We ran r2SCAN+rVV10 with HSE06 band edges on a D03 LaMg3 (110)/pyrochlore lanthanum zirconate (110) stack (remark: this method failed a lab check: a barrier's change between two metals on one substrate) and found that its n-SBH is 1.09 eV and its p-SBH is 4.46 eV.

We ran r2SCAN+rVV10 with HSE06 band edges on the rhodium ditelluride–monolayer zirconium diselenide interface (remark: this method failed a lab check: a barrier's change between two contacts, against spectra) and found that its n-SBH is 0.27 eV and its p-SBH is 0.773 eV.

When a hexagonal Zr5Si3 (10-10)/hexagonal tungsten disulfide (0001) stack is calculated with r2SCAN+rVV10 with HSE06 band edges (remark: this method failed a lab check: a barrier's change between two metals on one substrate), the n-SBH is 0.55 eV and the p-SBH is 0.95 eV.

When SiGe (100) with a Hf5Ge3 overlayer is calculated with r2SCAN with HSE06 band edges, the n-SBH is 0.55 eV and the p-SBH is 0.49 eV.

We ran r2SCAN+rVV10 with HSE06 band edges on TiAl(101) on CaZrO3(001) (orthorhombic perovskite structure) and found that its n-SBH is 1.01 eV.

We ran r2SCAN with HSE06 band edges on aluminum phosphide (110) with a gadolinium overlayer (remark: this method failed a lab check: a barrier's change between two contacts on one III–V crystal; this method failed a lab check: a barrier's change between two nitrides or other such compounds on Si or Ge; 4f levels left out) and found that its n-SBH is 0.47 eV and its p-SBH is 1.78 eV.

We ran r2SCAN with HSE06 band edges on NbO on Si(001) (remark: this method failed its lab check) and found that its n-SBH is 0.27 eV and its p-SBH is 0.84 eV.

We ran r2SCAN+rVV10 with HSE06 band edges on Fm-3m Pt(100) on C2/m Al2O3(100) (remark: this method failed a lab check: a barrier's change between two metals on one substrate) and found that its n-SBH is 3.07 eV and its p-SBH is 3.57 eV.

We ran r2SCAN+rVV10 with HSE06 band edges on an orthorhombic YGe (010)/cubic xenon (110) stack (remark: this method failed a lab check: a barrier's change between two metals on one substrate) and found that its n-SBH is 0.84 eV and its p-SBH is 6.13 eV.

When Hf0.7Ta0.3O1.31N0.56/monolayer molybdenum disulfide is calculated with r2SCAN with hybrid band edges (remark: a learned potential made the glass; this method failed its lab check), the conduction band offset of Hf0.7Ta0.3O1.31N0.56 with respect to MoS2 is 1.289 eV and the valence band offset of MoS2 with respect to Hf0.7Ta0.3O1.31N0.56 is 0.604 eV.

We ran r2SCAN+rVV10 with HSE06 band edges on an oP10-CrB4 (100)/cubic NbRuSb (110) stack (remark: this method failed a lab check: a barrier's change between two metals on one substrate) and found that its n-SBH is 0.29 eV and its p-SBH is 0.71 eV.

When amorphous B0.5Hf0.5O1.07N0.46 on GaN is calculated with r2SCAN with hybrid band edges (remark: a learned potential made the glass; this method failed a lab check: barrier for electrons), the conduction band offset of B0.5Hf0.5O1.07N0.46 with respect to GaN is 1.955 eV.

When P-3m1 Ta2C(01-11) on P-4m2 Si3Ge(112) [diamond structure (110)] is calculated with r2SCAN+rVV10 with HSE06 band edges (remark: this method failed a lab check: a barrier's change between two metals on one substrate), the n-SBH is 0.37 eV and the p-SBH is 0.46 eV.

We ran DFT (r2SCAN) on Mo_Ni at the NiSi0.5Ge0.5(010)/Si0.5Ge0.5(001) interface (1.62 × 10¹⁴ atoms per square centimeter) (remark: an idealized interface; this method failed its lab check) and found that its electron Schottky barrier height is 0.55 eV and its hole Schottky barrier height is 0.05 eV.

When monoclinic tungsten trioxide-structured tungsten trioxide (−101) covered by copper (111) is calculated with r2SCAN+rVV10 with HSE06 band edges, the n-SBH is 0.02 eV.

When a cubic cobalt monosilicide (100)/cubic Mg3NF3 (100) stack is calculated with r2SCAN+rVV10 with HSE06 band edges (remark: this method failed a lab check: a barrier's change between two metals on one substrate), the n-SBH is 2.34 eV and the p-SBH is 3.14 eV.